Calculated properties

Compound & Space group & Case & Theory & Change in volume [%] \\
\hline
hexagonal Si2CGe & #187 & at 3 GPa & rVV10 & -12.35 \\